[PET-OMat-S (machine-learned potential)] CaSnO3 (Imma): energy relative to the R-3 phase = 44.33 meV atom⁻¹